Computed values

1. Ge4 Li10 O16 Zn3 (P1): r²SCAN volume per atom 10.7 Å³/atom